Compound  Symmetry  Case  Method  Remark  Result
Ni3PtAl8  Pm-3m  -  DFT-HSE06  -  transverse speed of sound in a polycrystal 3.173 km/s; elastic Debye temperature 423.9 K
RuRhPbO6  P312  at 8 GPa  DFT-PBEsol  -  density of states within about 0.2 eV of the Fermi level 0.522 states/eV per atom; spin polarisation near the Fermi level 39.33 %; largest spin moment on one atom 0.542 μB
Ga4AlN2As3  No. 160  -0.5% biaxial strain in the (0001) plane  DFT-PBEsol  -  volume 18 Å³ per atom
CaRu2Al3  P4/mmm  -  DFT-r2SCAN  -  volume 16 Å³ per atom
Ta3Fe3Ni3AlGa2  No. 44  -  optB86b-vdW  -  magnetic moment 0.3 μB per atom
Al4GeSb2Te  No. 121  -  MACE-MPA-0 (machine-learned potential)  -  volume 29 Å³ per atom
TaVCo6 intermetallic  No. 65  -  BEEF-vdW  doubtful  formation energy -0.1 eV per atom
ScPt2Ga intermetallic  No. 139  -  DFT-r2SCAN  -  density of states within about 0.2 eV of the Fermi level 0.266 states/eV per atom; mean Fermi velocity 3.461 10⁵ m/s; Drude plasma energy (mean over directions) 2.426 eV; Drude plasma energy (in the basal plane) 2.124 eV; Drude plasma energy (along c) 2.938 eV; resistivity times mean free path, ρλ (mean over directions) 45.83 10⁻¹⁶ Ω m²